Calculated properties

r²SCAN+U gives V6Ni4Bi2Ag3NaO24 in I212121 a B_0 of 116 GPa.